Calculated properties

| compound | case | method | remark | result |
|---|---|---|---|---|
| hydroxylated anatase TiO₂(001) with 4.7×10¹⁴ cm⁻² terminal OH groups | reaction O-Ti(NMe2)3* + H2O → O-Ti(NMe2)2(OH)* + HNMe2 (co-reactant's ligand exchange; following O-H* + Ti(NMe2)4 → O-Ti(NMe2)3* + HNMe2; the grafted Ti is bonded to one O of the surface), 1.28 nm² surface cell | r2SCAN+rVV10 | this method missed its lab check on barriers; a barrierless path may exist; a higher saddle may lie on the way; a lower path may exist | activation energy from the adsorbed state 0.77 eV; ΔETS with reactants at infinite separation as reference 0.07 eV; reverse activation barrier measured from the adsorbed final state 0.93 eV |
| bare tungsten(110) | reaction phenol → C6H5O* + H* (by C-H scission), 1.13 nm² supercell | optB88-vdW//r2SCAN+rVV10 | r2SCAN+rVV10 missed its lab check on barriers | activation barrier from the adsorbed state 0.91 eV; ΔE‡ relative to the separated reactants -1.48 eV |
| H-terminated Si(001)-(2×1) under −1.5% in-plane strain | reaction Sn (second layer) + Si (top layer) → Sn (top layer) + Si (second layer) (direct exchange between the top two layers; the two bonded atoms swap places directly, with no adatom or vacancy to help), 2.29 nm² surface cell | rev-vdW-DF2//r2SCAN+rVV10 | not checked against measurements | activation energy barrier (Ea) 2.59 eV; reverse reaction barrier 2.63 eV |
| H-covered 4H-SiC(000-1) | reaction H(g) + H* → H2(g) (abstraction by a radical) at a surface C atom, 0.98 nm² cell | HSE06-D3(BJ)//r2SCAN+rVV10 | r2SCAN+rVV10 missed its lab check on barriers | activation energy from the adsorbed state 0.13 eV; ΔETS with reactants at infinite separation as reference 0.15 eV; reverse activation barrier measured from the adsorbed final state 0.31 eV; overall activation energy, largest rise from any state to a later one, with desorption included 0.15 eV |
| SiOCH, modeled as methylated amorphous SiO₂ with 2.8 Si-CH₃ and 1.4 OH per nm² | reaction Ru(dmbd)(CO)3 → Ru(dmbd)(CO)2* + CO (Ru(dmbd)(CO)3 = tricarbonyl(2,3-dimethylbutadiene)ruthenium), 1.45 nm² supercell | rev-vdW-DF2//r2SCAN+rVV10 | r2SCAN+rVV10 missed its lab check on barriers; one patch of a glass that a learned potential made; the slab may have a lower form | activation barrier from the adsorbed state 1.57 eV; ΔE‡ relative to the separated reactants 0.98 eV |
| amorphous Al₂O₃ surface bearing 7.2 OH groups per nm² | reaction O-H* + Ru(C6H6)(chd) → O-Ru(chd)(C6H6·H)* (Ru(C6H6)(chd) = (benzene)(1,3-cyclohexadiene)ruthenium), 1.11 nm² supercell | HSE06-D3(BJ)//r2SCAN+rVV10 | r2SCAN+rVV10 missed its lab check on barriers; a lower path may exist; includes a surface proton's move; one patch of a glass that a learned potential made; the slab has a lower form | activation barrier from the adsorbed state 2.23 eV |
| amorphous HfO₂ surface bearing 6.7 OH groups per nm² | reaction OH* + ethanedithiol → C2H5S2* + H2O (ethanedithiol = 1,2-ethanedithiol), 1.19 nm² supercell | optB88-vdW//r2SCAN+rVV10 | r2SCAN+rVV10 missed its lab check on barriers; a lower path may exist; one patch of a glass that a learned potential made | activation barrier from the adsorbed state 0.61 eV; ΔE‡ relative to the separated reactants -0.67 eV |
| clean Si0.75Ge0.25(001)-2×1 | reaction SiH2Cl2(g) → SiHCl2* + H* (dissociative adsorption) at the two atoms of one dimer (bare Si and bare Si), 2.41 nm² cell | RPBE//r2SCAN+rVV10 | r2SCAN+rVV10 missed its lab check on barriers; one random arrangement of the alloy | activation energy from the adsorbed state 0.17 eV; ΔETS with reactants at infinite separation as reference 0.38 eV; reverse reaction barrier 1.98 eV; max(Ej − Ei) over all states i and later states j of the reaction path 0.38 eV |
| Ge(001) 2×1 surface without co-adsorbates | reaction SiCl2* → SiCl* + Cl* (decomposition of an adsorbed fragment; the group's Cl moves to a surface Ge atom that is bonded to its site) bridging neighbouring atoms of two dimers in one row (Ge and Ge), 2.56 nm² surface cell | rev-vdW-DF2//r2SCAN+rVV10 | r2SCAN+rVV10 missed its lab check on barriers | activation energy barrier (Ea) 0.58 eV; reverse reaction barrier 0.54 eV |
| amorphous SiOC (9 at.% C, no H, modeled as Si₄₂C₁₀O₆₄) | reaction Si-O + NH3 → Si-NH2 + H-O of one molecule with one Si-O bond, for one 1.67 Å Si–O bond chosen for its low-energy transition state, attacked Si coordinated by 4 O, leaving O by 2 Si, Si–O–Si angle 158° | r2SCAN on r2SCAN+rVV10 geometries | barely checked against measurements; the glass is a bond-switching model; other bonds change too; probably about 0.2 eV too low, to judge by coupled cluster on molecules; includes the molecule's move from another atom, where it may react more easily | barrier height from the molecule's lowest-energy configuration adjacent to the bond 0.75 eV |
| hydroxylated monoclinic ZrO2(-111), with 4.5 bridging OH per nm² | reaction O-H* + MoCl5 → O-MoCl4* + HCl, 1.33 nm² cell | r2SCAN+rVV10 | this method missed its lab check on barriers; a lower path may exist; includes a rearrangement of the surface | activation barrier from the adsorbed state 1.23 eV |
| otherwise clean silicon (001) surface with (2×1) terraces separated by rebonded SB steps | reaction H* + H* → H2(g) (recombinative desorption) at two neighbouring rebonded atoms at a step's foot (Ge-H and Ge-H), 4.73 nm² surface cell | HSE06-D3(BJ)//r2SCAN+rVV10 | r2SCAN+rVV10 missed its lab check on barriers; a structure isn't fully relaxed; the steps were kept buckled, though a level form with spins is lower in some methods | activation energy barrier (Ea) 1.60 eV; reverse activation barrier measured from the adsorbed final state 0.27 eV |
| native oxide of Co metal (wurtzite CoO(0001) model, 5.7 bridging OH groups per nm²) | reaction OH* + BuSH → SBu* + H2O (BuSH = butanethiol), 1.40 nm² supercell | optB88-vdW//r2SCAN+rVV10 | r2SCAN+rVV10 missed its lab check on barriers; includes a rearrangement of the surface; this method nearly closes the oxide's gap | activation barrier from the adsorbed state 0.14 eV |
| amorphous MoO3 with 4.1 OH per nm² (a model of molybdenum's native oxide) | reaction AcOH → OAc* + H* (by O-H scission; AcOH = acetic acid), 1.46 nm² cell | optB88-vdW//r2SCAN+rVV10 | r2SCAN+rVV10 missed its lab check on barriers; a lower path may exist; one patch of a glass that a learned potential made | activation barrier from the adsorbed state 0.68 eV; ΔE‡ relative to the separated reactants -0.47 eV |
| otherwise H-covered GaN(0001), strained by +1.5% in its plane | reaction NH2* + H* → NH3(g) (recombinative desorption) at two neighbouring top atoms (Ga-NH2 and Ga-H), H on three top atoms in four, 1.08 nm² cell | rev-vdW-DF2//r2SCAN+rVV10 | r2SCAN+rVV10 missed its lab check on barriers | activation energy barrier (Ea) 1.15 eV; reverse activation barrier measured from the adsorbed final state 0.53 eV; overall activation energy, largest rise from any state to a later one, with desorption included 2.34 eV |
| amorphous InGaZnO₄ with 6.9 OH groups per square nanometer | reaction O-H* + Si(OEt)4 → O-Si(OEt)3* + EtOH (first ligand exchange), 1.16 nm² surface cell | RPBE//r2SCAN+rVV10 | r2SCAN+rVV10 missed its lab check on barriers; a more strongly bound state lies off this path; one patch of a glass that a learned potential made | activation energy from the adsorbed state 1.18 eV |
| Ru(0001) bearing 8.9 terrace O per nm² | etch step *RuO3 + *O → RuO4(g) (the Ru is an adatom, and takes O from the terrace), 1.01 nm² surface cell | r2SCAN+rVV10 | not checked against measurements; a higher saddle may lie on the way; a lower path may exist | forward activation energy 1.13 eV; reverse reaction barrier with the products still adsorbed 0.03 eV; overall energy barrier, desorption included (largest energy rise from any state to any later state) 4.33 eV |
| Si(111) covered by 1 ML H (one per top Si atom) | etch step (*Si)Si(OH)3 + HF(g) → *SiH + SiF(OH)3(g) (HF breaking the last Si-Si back bond; once the site has reacted with 2 H2O), 1.15 nm² surface cell | r2SCAN+rVV10 | this method missed its lab check on barriers | activation energy from the adsorbed state 1.58 eV; saddle-point energy relative to the separated reactants 1.03 eV; reverse reaction barrier with the products still adsorbed 3.28 eV |
| β-Si3N4(0001) with 6.0 OH and 6.0 NH per nm² | reaction N-H* + Mo(C6H6)2 → N-Mo(C6H6)(C6H6·H)*, 1.50 nm² cell | rev-vdW-DF2//r2SCAN+rVV10 | r2SCAN+rVV10 missed its lab check on barriers; a higher saddle may lie on the way; a lower path may exist; from a constrained structure, not a true saddle; its electronic state is in doubt; the path was followed in a higher electronic state; the saddle may be that of another motion; the slab has a lower form | activation barrier from the adsorbed state 2.97 eV |
| Mo(110) bearing 5.4 terrace Cl per nm² | etch step *MoOCl + *Cl → MoOCl2(g) (the Mo is an adatom, and takes Cl from the terrace), 1.12 nm² surface cell | RPBE//r2SCAN+rVV10 | not checked against measurements | forward activation energy 0.11 eV; reverse reaction barrier with the products still adsorbed 0.14 eV |
| clean GaP (110) | reaction Bi (adatom) + P (top layer) → Bi (top layer) + P (adatom) (an adatom's exchange into the top layer), 1.25 nm² surface cell | rev-vdW-DF2//r2SCAN+rVV10 | not checked against measurements; a lower path may exist | activation energy barrier (Ea) 1.76 eV; reverse reaction barrier 0.68 eV |
| hydrogenated amorphous silicon carbonitride (SiCN:H) with 21% H (modelled as Si46N32C26H28) | reaction Si-N + H2O → Si-OH + H-N of one molecule with one Si-N bond, at one 1.79 Å bond picked as typical, with the attacked Si bonded to 4 N, and the leaving N to 3 Si at angles of 115° and 124° to the bond | PBE0-D3(BJ) on r2SCAN+rVV10 geometries | barely checked against measurements; the glass is a bond-switching model; other bonds change too; this glass's gap and easiest reactions may be those of defects; probably about 0.2 eV too low, to judge by coupled cluster on molecules; includes the molecule's move from another atom, where it may react more easily | barrier height from the molecule's lowest-energy configuration adjacent to the bond 1.52 eV |
| clean Si(001)-(2×1) surface with a nearby P atom in the nearest equivalent top site without a bond to the reaction site | reaction SiH4(g) → SiH3* + H* (dissociative adsorption) at the two atoms of one dimer (bare Si and bare Si), 2.36 nm² surface cell | rev-vdW-DF2//r2SCAN+rVV10 | r2SCAN+rVV10 missed its lab check on barriers | activation energy from the adsorbed state 0.30 eV; ΔETS with reactants at infinite separation as reference -0.02 eV; reverse reaction barrier 2.07 eV; max(Ej − Ei) over all states i and later states j of the reaction path 0.30 eV |
| clean (100) surface of TiN | reaction Mo(C6H6)2 → C12H11Mo* + H* (by C-H scission, on the surface's metal atoms) at a full inhibitor layer of acetylacetone (enol) (bound by Hacac → C5H7O2* + ½ H2; 3.4 per nm²), less one molecule per cell,, 1.78 nm² supercell | r2SCAN+rVV10 | not checked against measurements; from a constrained structure, not a true saddle; its electronic state is in doubt | activation barrier from the adsorbed state 3.03 eV |
| vitreous Ta₂O₅ | reaction Ta-O + H2O → Ta-OH + H-O of one molecule with one Ta-O bond, one representative site, d(Ta–O) = 1.81 Å, ∠Ta–O–Ta = 141°, attacked Ta bound to 5 O, leaving O to 2 Ta | r2SCAN on r2SCAN+rVV10 geometries | barely checked against measurements; a learned potential made the glass; other bonds change too; probably about 0.2 eV too low, to judge by coupled cluster on molecules; the search is unsure in glasses with a metal; includes the molecule's move from another atom, where it may react more easily; the attacked bond doesn't fully break | barrier height from the molecule's lowest-energy configuration adjacent to the bond 1.26 eV |
| clean Si(001)-2×1 | reaction SiH4(g) → SiH3* + H* (dissociative adsorption; SiH3 goes to the Sb atom and H to the Si atom) at the two atoms of one dimer (bare Si and bare Sb), 2.36 nm² cell | HSE06-D3(BJ)//r2SCAN+rVV10 | r2SCAN+rVV10 missed its lab check on barriers; a barrierless path may exist; a lower path may exist; its electronic state is in doubt; other bonds change too; the saddle covers only part of the step | activation energy from the adsorbed state 0.67 eV; ΔETS with reactants at infinite separation as reference 0.39 eV |
| AlN(0001) with 75% of the surface Al atoms bearing NH₂ and 25% bearing NH₃ | reaction NH2* + aniline → NHPh* + NH3, 1.00 nm² supercell | rev-vdW-DF2//r2SCAN+rVV10 | r2SCAN+rVV10 missed its lab check on barriers; a higher saddle may lie on the way; the polar slab has an unscreened field; the saddle may be that of another motion | activation barrier from the adsorbed state 1.74 eV; ΔE‡ relative to the separated reactants 1.18 eV |
| bare MgO(100) | etch step NF3(g) → F (on 1 Mg) + NF2 (on 3 Mg and 1 O) (NF3 breaking its N-F bond), 1.41 nm² cell | rev-vdW-DF2//r2SCAN+rVV10 | not checked against measurements | activation energy from the adsorbed state 0.85 eV; saddle-point energy relative to the separated-reactant asymptote 0.62 eV; activation energy of the reverse reaction 1.35 eV; overall forward barrier (maximum energy rise between any two states in reaction order) 0.85 eV |
| bare cobalt(0001) | reaction Mo(NMe2)4 → Mo(NMe2)3* + NMe2* (Mo(NMe2)4 = tetrakis(dimethylamido)molybdenum), 0.84 nm² supercell | optB88-vdW//r2SCAN+rVV10 | r2SCAN+rVV10 missed its lab check on barriers; crowded by its periodic images | activation barrier from the adsorbed state 0.44 eV; ΔE‡ relative to the separated reactants -2.27 eV |
| clean (001) surface of germanium with 2×1 periodicity | reaction SiH4(g) → SiH3* + H* (dissociative adsorption; SiH3 goes to the Sn atom and H to the Ge atom) at the two atoms of one dimer (bare Ge and bare Sn), 2.56 nm² surface cell | rev-vdW-DF2//r2SCAN+rVV10 | r2SCAN+rVV10 missed its lab check on barriers; the saddle covers only part of the step | activation energy from the adsorbed state 0.52 eV; ΔETS with reactants at infinite separation as reference 0.26 eV |
| vitreous In₂O₃ | reaction In-O + H2O → In-OH + H-O of one molecule with one In-O bond, for the bond with the lowest-energy transition state found | PBE0-D3(BJ) on r2SCAN+rVV10 geometries | barely checked against measurements; a learned potential made the glass; probably about 0.2 eV too low, to judge by coupled cluster on molecules; the search is unsure in glasses with a metal; the molecule may have easier ways to react; the attacked bond doesn't fully break | barrier height from the molecule's lowest-energy configuration adjacent to the bond 0.54 eV |